First-principles data

B2W3 [P4/mbm, no. 127] | DFT-HSE06 | volume 11 Å³/atom
CdLaMgSc [F-43m, no. 216], +1% uniaxial strain along [100] | DFT (LDA) | volume 25 Å³/atom
AlAuSe2 [P4_2/m, no. 84] | DD-PBE0+SOC | computed band gap 4.0 eV
Cu2NaPS3Se [Cm, no. 8] | DFT-HSE06 | volume 20 Å³/atom
BeBr4Cu2 [I-42m, no. 121] | DFT-r2SCAN | wavenumber of the lowest-lying optical phonon at the Brillouin zone centre (negative if imaginary) 50.67 cm⁻¹ | average ε_∞ 3.968 | n_avg (long-wavelength limit, mean over directions) 1.992 | double refraction (n_e − n_o) -0.010
As2CaMn2 [P-3m1, no. 164], +3% biaxial strain in the (0001) plane, other dimensions held | DFT-PBEsol (remark: not the ground state) | total magnetic moment per atom 1.0 μ_B/atom
HfSe3Te3Zr2 [P3m1, no. 156] | MS-PBEl (remark: doubtful: it includes the strain energy of another functional's geometry) | E_f -1.1 eV per atom
AgTi [Pmma, no. 51] | EAM (force field) | wavenumber of the lowest-lying optical phonon at the Brillouin zone centre (negative if imaginary) 65.43 cm⁻¹
Al2CuNiRu [I4mm, no. 107], +1.2% uniaxial strain along [110] | SevenNet-l3i5 (machine-learned potential) | E_strain 1.144 meV/atom | applied uniaxial stress (σ > 0 for tension) 2.405 GPa
CdSiN2 [I-42d], -2.4% biaxial strain in the (001) plane | DFT-HSE06 | wavenumber of the lowest-lying optical phonon at the Brillouin zone centre (negative if imaginary) 134.4 cm⁻¹
AgGa2Pd2 [P-3m1, no. 164] | DFT-HSE06 (remark: without LO-TO splitting) | highest Γ-point phonon frequency 231 cm⁻¹
ordered Ga0.5Al0.5Sb [R3m, no. 160] | DFT-PBEsol | wavenumber of the lowest-lying optical phonon at the Brillouin zone centre (negative if imaginary) 37.85 cm⁻¹
LuCoH6 [R-3m] | SevenNet-l3i5 (machine-learned potential) | volume 7 Å³/atom
ScNb2B6 [P6/mmm] | PET-OMat-S (machine-learned potential) | bulk elastic modulus 238 GPa
Ge2PN3 [P21] | PET-OMAD-S (machine-learned potential) (remark: doubtful: it relaxed to a cell whose proportions differ from the given one's by over 8%) | Voigt–Reuss–Hill shear modulus 63.15 GPa | Young's modulus (Voigt–Reuss–Hill average) 151.7 GPa | ω_max(Γ) of the simulation cell 947.5 cm⁻¹ | mixing enthalpy with respect to Pa-3 GeN2 and Pa-3 GeP2 196.1 meV/atom | VRH Poisson's ratio 0.201 | longitudinal acoustic velocity (polycrystalline average) 5.806 km/s
PbSe2 (lead diselenide) [I4/mcm, no. 140], at 1.5 GPa | DFT-PBEsol (remark: without LO-TO splitting) | highest Γ-point phonon frequency 263 cm⁻¹
N6W5Zr [P-3m1, no. 164] | DFT-r2SCAN | E_f -0.1 eV per atom
SnO2 (tin(IV) oxide) [P2_1, no. 4] | DFT (LDA) | computed band gap 2.1 eV [experiment: SnO2 (phase not stated): band gap = 3.6 eV (macroscopic bulk)]
Al2GeTe [I-42d, no. 122] | PET-MAD-S 1.6 (machine-learned potential) | bulk elastic modulus 57 GPa
Ge5C [P3m1] | DFT-r2SCAN | mass density 5.401 g/cm3 | avg. NN distance r_NN 2.227 Å | cell parameter a 3.780 Å | c 9.320 Å | average C-site bond length (4 nearest neighbors) 2.191 Å
chalcopyrite MgSiN2 [I-42d], +3% uniaxial strain along [110] | DFT-r2SCAN | wavenumber of the lowest-lying optical phonon at the Brillouin zone centre (negative if imaginary) 283.4 cm⁻¹ | κ_l,avg (300 K) 55.28 W/(m K) | phonon thermal conductivity κ_ph in the plane normal to c at 300 K 58.70 W/(m K) | κ_L along the c axis at 300 K 48.42 W/(m K) | average κ_L at 300 K (isotopically pure) 58.43 W/(m K) [experiment: unstrained MgSiN2 (Pna21): thermal conductivity = 21.9 W/(m K) (ceramic)]
Sr4Te3 [R-3m, no. 166], +2% uniaxial strain along [11-20] | DFT-HSE06 | volume 42 Å³/atom
Mg2TiO4 (dimagnesium titanate) [C2/m, no. 12], on the lattice of Mg2HfO4 | HSE06+BSE | binding energy E_b of the lowest-energy direct exciton 1.221 eV | spectral position of the lowest-energy bright exciton 3.204 eV | RI at 589 nm (incl. excitons) 2.174 [experiment: unstrained Mg2TiO4 (cubic, Fd-3m): refractive index = 1.959 (at 589 nm)]
InSnF5 [Immm], -0.75% biaxial strain in the (001) plane | DFT-r2SCAN | longest center-to-vertex distance in the F coordination polyhedron 2.045 Å | (001) out-of-plane strain 0.177 %
Hf3Se [Cmcm, no. 63] | SevenNet-0 (machine-learned potential) (remark: doubtful: it relaxed to a cell whose proportions differ from the given one's by over 8%; without LO-TO splitting) | highest Γ-point phonon frequency 212 cm⁻¹
LiSSeY [R3m, no. 160] | MACE-MPA-0 (machine-learned potential) | Voigt–Reuss–Hill shear modulus 21.74 GPa | Young's modulus (Voigt–Reuss–Hill average) 55.62 GPa | elastic stiffness c11 95.08 GPa | elastic stiffness c12 29.69 GPa | elastic stiffness c13 19.20 GPa | elastic stiffness c33 62.51 GPa
B3In2P5 [Imm2, no. 44] | DFT-r2SCAN | E_f -0.1 eV per atom
IrLa6O12 [R-3, no. 148], +2.4% uniaxial strain along [0001] | DFT-HSE06 | total magnetic moment per atom 0.2 μ_B/atom
NiAsS (nickel arsenide sulfide) [Pmn2_1, no. 31] | DFT-PBEsol | DOS near E_F (about ±0.2 eV) 0.589 states/eV per atom | Voigt–Reuss–Hill shear modulus 57.02 GPa | Young's modulus (Voigt–Reuss–Hill average) 149.3 GPa | intraband plasma frequency ω_p (isotropic average) 4.162 eV | ρ_0λ averaged over transport directions 11.99 10⁻¹⁶ Ω m² | VRH Poisson's ratio 0.309
Ni2CuAl5 [Pm] | DFT-PBEsol | Θ_D (elastic) 460.1 K
GaAlAs2 [P3m1] | DFT (LDA) | computed band gap 0.7 eV
CSi7 [Pmm2, no. 25], +2.4% uniaxial strain along [010] | mBEEF | E_strain 6.419 meV/atom | applied uniaxial stress (σ > 0 for tension) 4.993 GPa